Calculated properties

compound	functional	remark	thermal conductivity at room temperature from Allen-Feldman theory [W/m·K]	thermal diffusivity at room temperature [mm²/s]
amorphous (Al2O3)0.869(HfO2)0.131	r²SCAN+rVV10	a learned potential made the glass; this method failed its lab check; its conductivities tend to be low	1.36	0.546